Simulation summary

tetragonal Fe31Pd32Si (iron palladium silicide) (space group I4/mmm); r²SCAN; calculated band gap: 0.00 eV
tetragonal CdAs2 (cadmium arsenide) (space group I4122); DD-RSH-CAM with spin-orbit coupling; calculated band gap: 0.92 eV; vs experiment: band gap 1.0 eV (tetragonal)